Simulation summary

[HSE06] 4H-SiC [P6₃mc], O-O pair (O_C–O_C), in its lowest form at each charge (remark: not checked against measurements): relaxation volume of the defect with charge +2, electron chemical potential at the VBM = 1.2 Å^3, V_rel (q = +2, E_F = CBM) = 1.9 Å^3, slope of defect formation energy vs. (001) biaxial tensile strain, charge state +2, Fermi level at VBM = -147 meV/%, dE_f/dε for uniaxial stress ∥ [100] (ε > 0 in tension, q = +2, E_F = E_VBM, min. over orientations) = -231 meV/%, formation energy change per unit tensile strain under [100] uniaxial stress, highest value over orientations, q = +2, E_F at the valence band maximum = 79 meV/%
[r2SCAN (VASP)] Si [Fd-3m], hafnium replacing silicon at the intrinsic stacking fault on the (111) plane, charge 0: relaxation volume far from the fault = 14.6 Å^3
[r2SCAN] B2 RuAl, substitutional In impurity at the Ru site (In_Ru) (remark: not checked against measurements): V_rel = 7.9 Å^3, slope of the defect formation energy versus biaxial strain in the (001) plane (tensile positive) = -117 meV/%, slope of defect formation energy vs. axial tensile strain, uniaxial stress in the [100] direction = -40 meV/%
[r2SCAN] NiSi2 [Fm-3m], Sn on Si's site (remark: not checked against measurements): V_rel = 11.3 Å^3, slope of the defect formation energy versus biaxial strain in the (001) plane (tensile positive) = -70 meV/%, slope of defect formation energy vs. axial tensile strain, uniaxial stress in the [100] direction = -21 meV/%
[r2SCAN] α-quartz SiO₂, substitutional Be impurity at the Si site (Be_Si), in its lowest form at each charge (remark: not checked against measurements): relaxation volume of the defect with charge -2, electron chemical potential at the VBM = -2.3 Å^3, V_rel (q = -2, E_F = CBM) = -32.1 Å^3, slope of defect formation energy vs. (001) biaxial tensile strain, charge state -2, Fermi level at VBM = -7 meV/%, dE_f/dε (uniaxial stress ∥ [100], tensile ε > 0, q = -2, E_F = E_VBM) = -3 meV/%
[DD-r2SCAN] bixbyite In2O3 [Ia-3], interstitial F next to interstitial H, in its lowest form at each charge (remark: not checked against measurements): defect relaxation volume for q = 0 = 9.5 Å^3, min. slope of formation energy vs. (001) biaxial tensile strain across orientational variants of the defect, charge 0 = -132 meV/%, biaxial strain coefficient of the defect formation energy ((001) plane, tensile positive), highest value over all orientations, charge state 0 = -94 meV/%, strain derivative of the defect formation energy for uniaxial stress along [110] (tensile strain positive), charge state 0, minimum over defect orientations = -87 meV/%, dE_f/dε for uniaxial stress ∥ [110] (ε > 0 in tension, q = 0, max. over orientations) = 1 meV/%
[r2SCAN] baddeleyite (ZrO₂), substitutional W impurity at the Zr site (W_Zr), in its lowest form at each charge (remark: not checked against measurements): defect relaxation volume for q = 0 = -3.3 Å^3
[DD-r2SCAN] Si2N2O [Cmc21], vacancy of N, in its lowest form at each charge (remark: not checked against measurements): relaxation volume of the defect with charge +1, electron chemical potential at the VBM = -8.1 Å^3, V_rel (q = +1, E_F = CBM) = 2.0 Å^3, slope of defect formation energy vs. (001) biaxial tensile strain, charge state +1, Fermi level at VBM = 117 meV/%, dE_f/dε (uniaxial stress ∥ [100], tensile ε > 0, q = +1, E_F = E_VBM) = 46 meV/%
[r2SCAN (VASP)] AlP [F-43m], nitrogen replacing phosphorus at the intrinsic stacking fault on the (111) plane, charge 0: relaxation volume far from the fault = -27.0 Å^3
[r2SCAN] RhAl [Pm-3m], Cl at a vacancy trap on the Al sublattice, Cl next to 8 Rh and 6 Al (remark: rough, from a coarse k-mesh): V_rel = 7.2 Å^3
[HSE06] beta-Ga₂O₃, S interstitial (Sᵢ), in the lowest form on its migration path (remark: a rival form or path lies close; not checked against measurements): relaxation volume of the defect with charge +2, electron chemical potential at the VBM = 21.5 Å^3, V_rel (q = +2, E_F = CBM) = 36.3 Å^3
[r2SCAN] diamond-cubic Ge, O-H pair (Oᵢ–Hᵢ), in its lowest form at each charge: relaxation volume of the defect with charge +1, electron chemical potential at the VBM = 19.8 Å^3, V_rel (q = +1, E_F = CBM) = 27.3 Å^3, minimum dE_f/dε over defect orientations for biaxial tensile strain in the (001) plane, q = +1, E_F at the VBM = -118 meV/%, maximum dE_f/dε over defect orientations for biaxial tensile strain in the (001) plane, q = +1, E_F at the VBM = -111 meV/%, dE_f/dε for uniaxial stress ∥ [110] (ε > 0 in tension, q = +1, E_F = E_VBM, min. over orientations) = -98 meV/%, formation energy change per unit tensile strain under [110] uniaxial stress, highest value over orientations, q = +1, E_F at the valence band maximum = -11 meV/%
[r2SCAN] wurtzite AlN [P63mc], Zr on Al's site next to interstitial H, in its lowest form at each charge (remark: not checked against measurements): defect relaxation volume for q = 0 = 11.6 Å^3, rate of change of formation energy with (001) in-plane biaxial tensile strain at charge 0 = -244 meV/%, strain derivative of the defect formation energy for uniaxial stress along [100] (tensile strain positive), charge state 0, minimum over defect orientations = -100 meV/%, dE_f/dε for uniaxial stress ∥ [100] (ε > 0 in tension, q = 0, max. over orientations) = -60 meV/%
[r2SCAN] YSi [Cmcm], Cl interstitial (Clᵢ): point-defect relaxation volume from a 192-site supercell calculation = 23.2 Å^3, shortest defect–Y distance = 2.52 angstrom, QTAIM charge of the Cl defect atom = -0.98 e
[DD-r2SCAN] zinc-blende InP [F-43m], P-on-In antisite (P_In), in its lowest form at each charge: defect relaxation volume for q = 0 = -11.5 Å^3, rate of change of formation energy with (001) in-plane biaxial tensile strain at charge 0 = 46 meV/%, strain derivative of the defect formation energy for uniaxial stress along [110] (tensile strain positive), charge state 0, minimum over defect orientations = -9 meV/%, dE_f/dε for uniaxial stress ∥ [110] (ε > 0 in tension, q = 0, max. over orientations) = 55 meV/%
[r2SCAN] NiAl [Pm-3m], Cl trapped at a vacancy of Ni, Cl next to 8 Al and 6 Ni (remark: rough, from a coarse k-mesh): V_rel = 10.3 Å^3